First-principles data

## KNbO3 in Amm2
hybrid DFT (HSE06) results
lattice parameter a: 3.944 Å
unit cell dimension b: 5.719 Å
lattice constant c: 5.753 Å
experimental value: a = 4.007 Å (perovskite, on the paper's own axes)

## monoclinic Tl$_2$CaBr$_4$ in #12, (001) surface, 15.8 Å thick
DFT-PBEsol results
E$_{surf}$: 0.1 J/m^2

## monoclinic GeSi$_{13}$ in #8, substitutional P on the Si site ($\mathrm{P_{Si}}$) (site 7 of 7), 1/65 substitution
PET-OMat-S (machine-learned potential) results
substitution energy E$_{sub}$: 0.1 eV

## tetragonal TiZr$_2$Si$_2$ in #127
DFT (r2SCAN) results
electronic density of states near the Fermi level (within about 0.2 eV): 0.930 states/eV per atom